DFT results

1. MgZn3Se2Te2 (Cm): PET-MAD-S 1.6 (machine-learned potential) compression modulus 48 GPa